Computed values

With RPBE//rev-vdW-DF2, we obtain for the formation of Ta(NH)* and CH₃OH* from Ta(CH₃O)(NH)* and H* on the nitrogen-terminated (101̄1) facet of ε-TaN (remark: only an estimate, as no saddle converged) a reaction barrier referenced to the separately adsorbed reactants of 2.85 eV.
With HSE06 on r²SCAN geometries, we obtain for an O atom (bonded to 3 Ga; 3.55 Å from the defect) at an O vacancy holding two H (charge +2; as one H on metal and a hydroxyl; the missing O was bonded to 3 Ga; nearest metals Ga at 1.8 Å, Ga at 1.9 Å, Ga at 2.4 Å, Ga at 3.1 Å and Ga at 3.5 Å) in amorphous Ga2O3 (remark: such values missed their lab check; a learned potential made the glass; the sign means little, as η is near 1) a ¹⁷O QCC (C_Q) of 3.13 MHz.
Calculations on the [Bi(C₂H₃N₃)(H₂O)₇]3+ cation in aqueous media (square antiprismatic, singlet, ligand bound by 1 ring N, protonated at ring N; ligand, in any protonation state: 1,2,4-triazole) with ωB97M-V/SMD//B3LYP-D4 with no outer waters yield a Bi–ligand Wiberg bond order (ring N donor) of 0.36, a lowest Bi–OH2 Wiberg bond index of 0.19 and a max. WBI(Bi–OH2) of 0.24.
With r²SCAN+rVV10, we obtain for a surface Ni atom (bonded to 4 Si, and to C and Zn of the adsorbate; 0.2 Å above the adsorbate-free surface's top heavy atom) beside reacted ZnEt2 (split into C2H5Zn (on Ni and Si) and C2H5 (on Si)) on clean NiSi(010) (Pnma setting, b the shortest axis) (surface coverage 0.44 nm⁻²) (remark: the thin slab distorts; the surface is metastable, as it has a lower form; other products may be lower) a shortest Ni-Si bond distance of 2.26 angstrom, a longest Ni–Si bond length of 2.38 angstrom, a length of the Ni-C bond to the adsorbed species of 2.32 angstrom and a length of the Ni-Zn bond to the adsorbed species of 2.46 angstrom.
With HSE06 on r²SCAN geometries, we obtain for an O atom (bonded to 2 In and 2 Zn; 2.67 Å from the defect) at an O vacancy holding one H (charge -1; as H on metal; the missing O was bonded to 1 In and 2 Zn; nearest metals Zn at 1.8 Å, Zn at 2.0 Å, In at 2.2 Å, In at 3.2 Å and Zn at 3.3 Å) in a-InZnO (In:Zn = 1:2) (remark: such values missed their lab check; a learned potential made the glass; it may ionize in a larger cell; metals trap two of the electrons, and in HSE06 such forms are almost never as stable as charge +1) a ¹⁷O QCC (C_Q) of 2.15 MHz.
With HSE06+D3(BJ)//r²SCAN+rVV10, we obtain for a 2-atom Sn cluster on bare MgO(100) (lowest form found, unreacted with the surface) (remark: the same calculation in r2SCAN+rVV10 missed its lab check) an energy released per atom on forming the adsorbed cluster from free gas-phase atoms (positive if exothermic) of 2.44 eV.
Calculations on a Ga atom (bonded to 4 O; 3.47 Å from the defect) at an O vacancy holding one H (charge -1; as H on metal; the missing O was bonded to 3 Ga; nearest metals Ga at 1.5 Å, Ga at 1.7 Å, Ga at 1.9 Å, Ga at 3.3 Å and Ga at 3.5 Å) in a-GaZnO (Ga:Zn = 5:1) with HSE06 on r²SCAN geometries (remark: such values missed their lab check; a learned potential made the glass; metals trap two of the electrons, and in HSE06 such forms are almost never as stable as charge +1) yield a ⁷¹Ga QCC (C_Q) of -19.4 MHz.
With transition-state theory on rev-vdW-DF2//r²SCAN+rVV10, we obtain for the reaction [C8H11O2Si]* + Mo(CO)6 → [C8H11O2Si]Mo(CO)5* + CO at a full inhibitor layer of trimethoxy(phenyl)silane (bound by SiPh(OMe)3 + H* → SiC8H11O2* + CH4O; 2.1 per nm²), less one molecule per cell, on non-crystalline SiO₂ with 4.1 surface OH groups per square nanometer (in-plane cell area 1.45 nm², pressure of the gas 10 Pa) (remark: not checked against measurements; one patch of a glass that a learned potential made; the reference layer relaxed to a lower form; the slab has a lower form; with estimated vibrations) a log10 of the net rate per site in s⁻¹ at 150 °C, for this reaction in the absence of competing ones of -13.5, a log10 of the net rate per site in s⁻¹ at 250 °C, for this reaction in the absence of competing ones of -11.0 and a log10 of the net rate per site in s⁻¹ at 350 °C, for this reaction in the absence of competing ones of -9.3.
Calculations on the electron-induced ion-pair dissociation of gaseous CoCl(CO)₃ into CO⁺ and CoCl(CO)₂⁻ with r²SCAN-D4//ωB97X-D3(BJ) (remark: not checked against measurements; a ground state's spin is unsure) yield a 0 K thermochemical threshold energy of 12.84 eV.
Calculations on the gas-phase dissociative electron attachment e⁻ + GeMe(SiH3) → Ge(SiH3)⁻ + CH3 with r²SCAN-D4//ωB97X-D3(BJ) (remark: not checked against measurements) yield a 0 K thermochemical threshold energy of 0.63 eV.
Calculations on aqueous-phase silicon–nitrogen bond scission by two HF in silicon nitride modeled as the Si(NH₂)₃-NH₂ cluster (3 extra explicit H2O, [preassociated etchant] = 1 M, associative alternative to the lowest-energy path found) with LC-ωPBE-D3(BJ)/SMD//B3LYP-D4 (remark: this method missed its lab check; ωB97M-V's Si-N barriers are far below those from measured etch rates) yield a Gibbs energy of activation at 25 °C taken as the largest increase from the reactants or any preceding minimum of 46.6 kJ/mol.
With r2SCAN meta-GGA, we obtain for SnO2 (P42/mnm) with Ta on 3.12% of the Sn sites (8.6×10²⁰ cm⁻³) (periodic array of neutral dopants, at the undoped r2SCAN lattice, no spin-orbit coupling) (remark: not checked against measurements) a free-electron count per dopant of 1.
With ωB97M-V//ωB97X-D3(BJ), we obtain for the gas-phase dissociative electron attachment e⁻ + GaMeCl → GaMe + Cl⁻ (remark: not checked against measurements) a 0 K thermochemical threshold energy of -0.70 eV.
Calculations on the gas-phase silylation TS for HfF₄ + Si₂H₆ → Hf(SiH₃)F₃ + SiH₃F (along the singlet reaction coordinate) with ωB97X-D3(BJ) yield a d(Si–F) of the forming bond of 1.73 angstrom and a Mayer bond order of the developing silicon–fluorine bond of 0.73.
Calculations on an In atom (bonded to 6 O; 2.94 Å from the defect) at interstitial H (charge +1; as a hydroxyl; nearest metals Ga at 2.4 Å, In at 2.6 Å, In at 2.7 Å, In at 2.9 Å and In at 3.0 Å) in amorphous In-Ga-Zn oxide (In:Ga:Zn = 1:2:1) with HSE06 on r²SCAN geometries (remark: such values missed their lab check, which had only other elements; a learned potential made the glass) yield a quadrupole coupling constant C_Q of ¹¹⁵In of -120 MHz.
With r²SCAN-D4//ωB97X-D3(BJ), we obtain for the reaction GaH₃(AsH₃)(g) + e⁻ → GaH₃⁻(g) + AsH₃(g) (remark: not checked against measurements) a 0 K thermochemical threshold energy of -0.02 eV.
With HSE06 hybrid DFT, we obtain for ZrO₂ in the monoclinic P21/c phase with cation-site fractions of 12.5% Y and 6.25% Ce and a compensating O-site vacancy fraction of 3.12% (relaxed lattice parameters and positions (zero stress), one Zr₂₆Y₄Ce₂O₆₂ SQS, no configurational averaging) (remark: not checked against measurements) a direction-averaged optical permittivity of 4.39.
Calculations on an O atom (neighbours Zn at 1.91 Å (which has 4 O), Zn at 1.95 Å (3 O), Zn at 2.05 Å (4 O), In at 2.23 Å (5 O); 2.68 Å from the defect) at an O vacancy (charge 0; the missing O was bonded to 2 In, 1 Ga and 1 Zn; nearest metals Ga at 1.6 Å, In at 1.9 Å, Zn at 2.0 Å, In at 2.3 Å and In at 3.6 Å) in amorphous phase of InGaZnO₄ (270 K/ps quench) with r2SCAN meta-GGA (remark: such values missed their lab check; a learned potential made the glass) yield a ¹⁷O QCC (C_Q) of 2.58 MHz and an asymmetry η_Q of the quadrupole coupling tensor of 0.31.
With rev-vdW-DF2//r²SCAN+rVV10, we obtain for an inhibitor layer of pentanenitrile (bound by BuCN → C5H8N* + ½ H2) on bare Cu(111) (1.48 nm² cell) (remark: r2SCAN+rVV10 missed its lab check on layers' densities and losses; this layer may not form) a ΔE per molecule added, θ = 4 → 4.7 nm⁻² of 0.24 eV and a ΔE per molecule added, θ = 4.7 → 5.4 nm⁻² of 0.29 eV.
Calculations on the reaction in which aqueous H₂O₂ retains its O–O bond while splitting the Zr–N bond of a ZrF₃-NHZr(OH)₃ cluster mimicking an oxidized zirconium nitride surface (3 additional explicit water molecules, 1 M etchant, pathway in which the metal first binds the incoming group) with B3LYP-D4/C-PCM (remark: this method missed its lab check; the metal has fewer neighbors than in many solids, so may react far more easily than its film; the metal may hold too few waters; ωB97M-V's barriers on metals are below measured ones; forms with a further bridge, which can be much lower, were left out) yield an increase in Gibbs energy at 25 °C across the pair of points setting the barrier in ωB97M-V of 36.5 kJ/mol.
With RPBE on rescaled rev-vdW-DF2 geometries, we obtain for Ge_Si in TiSi₂(111) (C54 phase, Si termination, depth 0.6 Å) (cell edges a₀ < b₀ < c₀) (remark: the same calculation in rev-vdW-DF2 missed its lab check on pure metals; the clean surface is partly reconstructed) an energy to replace one silicon atom with germanium using the elemental solids as reservoirs of -0.06 eV and a segregation energy E_seg with respect to the same type of site at a depth of 4.4 Å (negative if this site is favoured) of -0.41 eV.
Calculations on the gas-phase dissociative ionization e⁻ + i-C3F7I → CF3CFI + CF3⁺ + 2 e⁻ (parent molecule: heptafluoro-2-iodopropane) with PBE0-D3(BJ)//ωB97X-D3(BJ) yield a 0 K thermochemical threshold energy of 12.55 eV.
Calculations on the reaction O-H* + Hf(NMe2)4 → O-Hf(NMe2)3* + HNMe2 (Hf(NMe2)4 = tetrakis(dimethylamido)hafnium) at a full inhibitor layer of methoxytrimethylsilane (bound by SiMe3(OMe) + H* → SiC3H9* + CH4O; 2.5 per nm²) on non-crystalline HfO₂ with 6.7 surface OH groups per square nanometer (in-plane cell area 1.19 nm², pressure of the gas 10 Pa) with transition-state theory on rev-vdW-DF2//r²SCAN+rVV10 (remark: not checked against measurements; a surface atom is drawn up, over an unknown barrier; one patch of a glass that a learned potential made; the top may be a constrained point on the way into the layer; with estimated vibrations) yield a log10 of the net rate per site in s⁻¹ at 150 °C, for this reaction in the absence of competing ones of -16.3, a log10 of the net rate per site in s⁻¹ at 250 °C, for this reaction in the absence of competing ones of -14.2 and a log10 of the net rate per site in s⁻¹ at 350 °C, for this reaction in the absence of competing ones of -12.8.
With HSE06 hybrid DFT, we obtain for Sb-doped wurtzite GaN with Sb on 33.3% of cation sites (relaxed lattice parameters and positions (zero stress), one Ga₃₂Sb₁₆N₄₈ SQS, no configurational averaging) (remark: not checked against measurements) an ε_11^S (static, ⊥ c) of 20.93 and a κ_33 (static, fixed strain) of 27.08.